compound; case; method; remark; result
cyclo-C(CCH)CCHCHCHCH adsorbed on Mo(110); -; rev-vdW-DF2; this method missed its lab check; formation energy (against CH4(g) and H2(g)) 6.23 eV
interstitial F in amorphous In-Ga-Zn oxide (In:Ga:Zn = 2:1:3); at a site where it rests at charge -1 as a fluoride ion, with F bonded to Zn at 1.97 Å, Zn at 2.05 Å, Zn at 2.45 Å, Fermi level at the conduction band minimum, against ½F2; DFT-HSE06; "a learned potential made the glass; not checked against measurements; one site in one model"; formation energy (charge -1) -2.91 eV
atomic H adsorbed on Rh(111) precovered with 6.0 CH3 per nm²; 1.01 nm² cell; optB88-vdW//rev-vdW-DF2; "the same calculation in rev-vdW-DF2 missed its lab check on clean surfaces; the search may have missed a lower arrangement of the layer"; "formation energy (against H2(g)) -0.52 eV; change in adsorption energy from the clean surface (positive if weaker) -0.06 eV"
F on O's site in amorphous Ga2O3; at an O site originally bonded to Ga at 1.81 Å, Ga at 1.89 Å, Ga at 1.90 Å, Fermi level at the conduction band minimum, against ½F2 and ½O2; DD-PBE0; "a learned potential made the glass; not checked against measurements; one site in one model; the ion has left its site, so it's more like an interstitial near a neutral vacancy"; formation energy (charge -1) -0.51 eV
N on O's site in amorphous In-Ga-Zn oxide (In:Ga:Zn = 3:1:2); at an O site originally bonded to Zn at 1.94 Å, Ga at 1.95 Å, Zn at 2.06 Å, In at 2.24 Å, Fermi level at the conduction band minimum, against ½N2 and ½O2; HISS; "a learned potential made the glass; not checked against measurements, and a related check on crystals missed; a single hole may be bound too weakly; one site in one model; may include the glass's own relaxation"; formation energy (charge 0) 4.85 eV
SiC/Ru(10-15); -; r2SCAN+rVV10//rev-vdW-DF2; the same calculation in rev-vdW-DF2 missed its lab check; formation energy (against CH4(g), SiH4(g) and H2(g)) -0.25 eV
extra O atom at an interstitial site near the amorphous Al2O3/amorphous InGaZnO4 interface; depth of 1.5 Å in amorphous InGaZnO4 from interface 1, 1 O neighbor(s) in charge state +2, 1 Al and 1 Ga neighbor(s) in charge state -2, E_F = E_VBM of a-InGaZnO4, referenced to molecular O2; DFT-HSE06; "one site in one model; not checked against measurements"; "formation energy (charge +2) -1.12 eV; formation energy (charge 0) 1.58 eV"
Ni(CH2CHCH2) on Ni/Si-terminated NiSi(111) with 13.0 preadsorbed Si atoms per nm²; surface cell area 1.16 nm²; RPBE//rev-vdW-DF2; the same calculation in rev-vdW-DF2 missed its lab check on clean surfaces; "formation energy (against Ni(s), CH4(g) and H2(g)) 2.65 eV; change in adsorption energy from the clean surface (positive if weaker) 0.48 eV"
oxygen vacancy in amorphous indium–gallium oxide (In:Ga atomic ratio 1:1); mean over 3 sites with 3 Ga around the O site, Fermi level at the conduction band minimum, against ½O2; DFT-HSE06; "a learned potential made the glass; not checked against measurements; some of its traps are shallow in r2SCAN, and may ionise in a larger cell"; formation energy (charge 0) 3.76 eV
SiH2F adsorbed on CsCl-type RuSi(110) with Ru/Si termination; -; optB88-vdW//rev-vdW-DF2; the same calculation in rev-vdW-DF2 missed its lab check; formation energy (against HF(g), SiH4(g) and H2(g)) -2.45 eV
SiH3SiH/CoSi2(110) with mixed Co/Si termination; -; rev-vdW-DF2; "this method missed its lab check; some starts fell apart, so it may be short-lived"; formation energy (against SiH4(g) and H2(g)) -1.65 eV
N(CH3)2(ads) on Si-terminated MoSi2(112), tetragonal phase; -; optB88-vdW//rev-vdW-DF2; the same calculation in rev-vdW-DF2 missed its lab check; formation energy (against CH4(g), NH3(g) and H2(g)) 0.54 eV
interstitial O in a-InGaZnO4 at a reduced density of 5.24 g/cm³; at a site where it rests at charge 0 as a peroxide ion, with O bonded to Zn at 1.96 Å, Zn at 2.10 Å, In at 2.23 Å, and O bonded to Zn at 2.01 Å, In at 2.32 Å, Fermi level at the conduction band minimum, against ½O2; HSE06 (relaxed in HSE06); "a learned potential made the glass; not checked against measurements, and a related check on crystals missed; one site in one model"; "formation energy (charge 0) 0.85 eV; formation energy (charge -1) 0.19 eV; formation energy (charge -2) -1.16 eV"
F_O defect in a-In-Zn-O (In/Zn = 5/1); site: O, original coordination: 3 In (2.10, 2.11, 2.15 Å), Fermi level: CBM, reference states: ½F2 and ½O2; DFT-HSE06; "a learned potential made the glass; not checked against measurements; one site in one model; may include the glass's own relaxation; the ion has left its site, so it's more like an interstitial near a neutral vacancy; in a larger cell the conduction band may take its electrons"; formation energy (charge -1) 0.99 eV
cyclo[C(CH2CH3)CH2CH2CHCH] adsorbed on Al/Ni-terminated NiAl(110); -; RPBE//rev-vdW-DF2; the same calculation in rev-vdW-DF2 missed its lab check; formation energy (against CH4(g) and H2(g)) 8.07 eV
interstitial N2 in an amorphous In–Ga–Zn oxide with atomic ratio In:Ga:Zn = 5:1:3; site next to a void, relaxing at q = 0 to an N2 molecule with one N–Zn bond of 2.24 Å and no metal bond on the other N, Fermi level at the CBM, referenced to gas-phase N2; HISS; "a learned potential made the glass; not checked against measurements; without dispersion; one site in one model"; formation energy (charge 0) 1.77 eV
an S vacancy near the interface of h-BN on monolayer MoS2; 1.5 Å into the monolayer MoS2 from interface 2, at a site bonded to 3 Mo, Fermi level at the VBM of monolayer MoS2, against orthorhombic S8; HISS; "one site in one model; not converged with the cell's size; a broken-symmetry spin state; not checked against measurements"; formation energy (charge -1) 4.41 eV
near-interface H interstitial in nitrided SiO2/4H-SiC on the polar faces; 3.5 Å into the amorphous SiO2 from interface 1, the Si face, (0001), of 4H-SiC against nitrided SiO2, bonded to 1 O at charge +1, bonded to 1 Si at charge -1, Fermi level at the VBM of 4H-SiC, against H2 molecules; DFT-r2SCAN; "one site in one model; not checked against measurements"; "formation energy (charge 0) 2.26 eV; formation energy (charge -1) 3.43 eV"
Si-terminated C49-TiSi2(021) slab (cell edges a < c < b) with adsorbed CHCHC; -; rev-vdW-DF2; this method missed its lab check; formation energy (against CH4(g) and H2(g)) 3.03 eV
ring species cyclo[CH(SiCl2)CHCHCHCH] adsorbed on Si-terminated PtSi(011), axes ordered b < a < c; -; optB88-vdW//rev-vdW-DF2; the same calculation in rev-vdW-DF2 missed its lab check; formation energy (against HCl(g), SiH4(g), CH4(g) and H2(g)) 1.75 eV
CH3CNHCH/Ir(111); -; rev-vdW-DF2; this method missed its lab check; formation energy (against CH4(g), NH3(g) and H2(g)) 1.95 eV
interstitial molecular N2 in amorphous indium zinc oxide (In:Zn = 1:3); relative to N2 in the gas phase, Fermi level at the CBM, averaged over positions next to voids; HISS; "a learned potential made the glass; not checked against measurements; without dispersion"; formation energy (charge 0) 1.80 eV
SiN adsorbed on Al/Sc-terminated Al3Sc(111); -; r2SCAN+rVV10//rev-vdW-DF2; the same calculation in rev-vdW-DF2 missed its lab check; formation energy (against NH3(g), SiH4(g) and H2(g)) -0.40 eV
SiOC(CH3)(CHC(CH3)(O)) on the Si-terminated NiSi2(111) surface; -; RPBE//rev-vdW-DF2; the same calculation in rev-vdW-DF2 missed its lab check; formation energy (against CH4(g), H2O(g), SiH4(g) and H2(g)) 5.99 eV